First-principles data

Formula & Space group & System & observed & Theory & Remark & Result \\
\hline
Pb$_{2}$ZrSnO$_{6}$ & P4/mmm & - & - & PBE & - & V/N 14.5 Å3/atom \\
NaCl-type ZrP & - & - & - & LDA & without LO-TO splitting & highest-frequency Γ mode without LO–TO splitting 340 cm-1 \\
CdZn3S2Te2 & Cmm2 & +0.5% uniaxial strain along [001] & - & r2SCAN & - & V/N 25.3 Å3/atom \\
Zr$_{6}$AlSb & P$\bar{6}$m2 & at 7.5 GPa & - & rSCAN & - & V/N 20.2 Å3/atom \\
cubic InP & F$\bar{4}$3m & - & Poisson's ratio = 0.369 (zincblende, 300 K, stress and strain within {111} plane; derived from measured elastic constants, ultrasonic wave velocity), microindentation hardness = 430 kgf/mm², or 4.22 GPa (zinc blende, 20 g load, PMT-3 microhardness tester), longitudinal speed of sound = 4.99 km/s, transverse speed of sound = 3.103 km/s (zincblende, 300 K, one of two shear modes), Debye temperature = 420 K (zincblende, 273 K, calorimetric) & PBE & - & ν (Hill average) 0.276; empirical-model Hv 4.710 GPa; polycrystalline P-wave velocity 4.714 km s⁻¹; transverse wave speed c$_{T}$ in a polycrystalline solid 2.622 km s⁻¹; θ$_{D}$ from the mean sound velocity 290.9 K \\
MoSSe & Cm & +0.5% biaxial strain in the (100) plane & - & vdW-DF2 & - & hole eff. mass (directional harmonic avg.) 0.841 m0 \\
ordered Sn$_{0.625}$Si$_{0.375}$ & P$\bar{4}$3m & - & - & PET-OMat-S (machine-learned potential) & without LO-TO splitting & highest-frequency Γ mode without LO–TO splitting 317 cm-1 \\
SnSi$_{2}$CGe$_{2}$ & P3m1 & - & - & PET-MAD-S 1.6+D3(BJ) (machine-learned potential) & - & Voigt–Reuss–Hill shear modulus 55.09 GPa; E$_{VRH}$ 137.0 GPa; elastic tensor component C$_{11}$ 170.4 GPa; elastic tensor component C$_{12}$ 53.48 GPa; elastic tensor component C$_{13}$ 39.75 GPa; elastic tensor component C$_{33}$ 195.7 GPa \\
SiGe5N8 & Pm & +1.5% biaxial strain in the (010) plane & - & r2SCAN & - & electron effective mass m* 0.28 m0 \\
ordered Si$_{0.5}$Sn$_{0.5}$ & R$\bar{3}$m & - & - & TPSS & - & lowest zone-center optical phonon frequency (negative if imaginary) 50.87 cm-1 \\
InAlO$_{3}$ & R3c & - & - & r2SCAN & - & electron effective mass m* 0.31 m0 \\
Ag & Im$\bar{3}$m & - & - & LDA (VWN) & doubtful: it includes the strain energy of another functional's geometry & energy per atom referenced to the R$\bar{3}$m structure 30.46 meV atom⁻¹ \\
In$_{2}$GaAlN$_{4}$ & P3m1 & at 3 GPa & - & PBE & - & V/N 13.3 Å3/atom \\
NbMoN$_{2}$ & P$\bar{6}$m2 & - & - & LAK & - & average DOS within approximately ±0.2 eV of the Fermi level 0.426 states/eV per atom \\
ordered Cd$_{0.5}$Mg$_{0.5}$Te & P3m1 & -0.8% biaxial strain in the (0001) plane & - & PBE+D3(BJ) & - & V/N 33.3 Å3/atom \\
ThRu$_{2}$Ge$_{2}$ & I4/mmm & - & - & r2SCAN & - & unit-cell parameter a 4.287 angstrom; unit-cell parameter c 9.920 angstrom; density 10.56 g cm⁻³; ⟨d$_{NN}$⟩ 2.611 angstrom; shortest Ge–X distance (X in the first shell) 2.444 angstrom; distance from germanium to the furthest atom in its first coordination sphere 2.611 angstrom \\